Simulation summary

We ran r2SCAN meta-GGA on La2O7Sc3 in C2/m and found that its volume is 12.9 Å³ per atom.
When Cd4GeSi3SbAs7 in P1 is calculated with r²SCAN+rVV10, the net magnetic moment is 0.00 μB per atom.
We ran r2SCAN meta-GGA on a (010) slab of rubidium perrhenate (RbReO4) in Pbcn and found that its surface energy is 0.12 J/m².
When luzonite AlAs4Ga3 is calculated with r2SCAN meta-GGA, the shear modulus is 47 GPa and the Young's modulus is 116 GPa.